- adsorbate-free Ru(0001) surface, ordered monolayer of the carboxylic acid C8H8O2 (R-COOH → RCOO* + ½ H2, R = benzyl), molecules packed at 3.17 per nm², 1 to a cell: rev-vdW-DF2 (remark: this kind of calculation missed its lab check; such tilts were far too large) tilt angle of the tails relative to the surface normal 75 °
- gallium arsenide (GaAs), point defect O_As, M_tot = 1 μ_B at q = 0, M_tot = 0 μ_B at q = -1: HISS + one-dimensional multiphonon theory with HSE06 coupling (remark: one charge is never the lowest (negative U); one vibration describes it poorly; from an extrapolated curve; such values missed their lab check badly, and real capture can be far faster) σp (direct multiphonon, 300 K, q = -1) 3.7e-14 cm²
- the reaction CoCl2* → CoCl* + Cl* on Al/Co-terminated CoAl(110) precovered with 6.6 CH3 per nm², 0.91 nm² cell: optB88-vdW//rev-vdW-DF2 (remark: the same calculation in rev-vdW-DF2 missed its lab check on clean surfaces' barriers; the layer rearranges into a higher form than its reference, and a lower one may exist) forward barrier Ea,fwd, referenced to the adsorbed reactant 0.62 eV
- zinc blende AlN with Sr on 4.17% of the cation sites and Si on 4.17% of the cation sites, stress-free, one quasi-random Al44Sr2Si2N48 cell: r2SCAN+rVV10 mean Al charge state from Bader partitioning, positive for electron loss 2.49 e, mean Si charge state from Bader partitioning, positive for electron loss 3.13 e, mean Sr charge state from Bader partitioning, positive for electron loss 1.37 e, mean N charge state from Bader partitioning, positive for electron loss -2.47 e